We ran DFT-PBEsol on Ca₂InGaP₂ (#99) (at 3 GPa) and found that its average volume per atom is 22 A^3/atom.
We ran AM05 on Si2GeC (P-4m2) and found that its computed band gap is 0.0 eV.
We ran rev-vdW-DF2 on ZrRhPdAu (Pmmm) and found that its average volume per atom is 16 A^3/atom.
When BaRhCoSb₂ (#119) is calculated with WC, the electronic density of states near the Fermi level (within about 0.2 eV) is 0.638 states/eV per atom, the spin polarization near the Fermi level is -1.18 % and the highest spin magnetic moment among all atomic sites is 1.231 μB.
When ZrPt₂In (#47) is calculated with HISS, the computed band gap is 0.0 eV.
When CGe₃Si₆ (#44) is calculated with DFT (LDA), the average volume per atom is 18 A^3/atom.
When InAl3N3As (R3m) (-0.75% biaxial strain in the (0001) plane) is calculated with DFT-r2SCAN, the out-of-plane strain normal to (0001) is 0.483 %.
We ran MACE-MPA-0 (machine-learned potential) on BaCu2Si2N (I4/mmm) and found that its E_f is -0.5 eV/atom.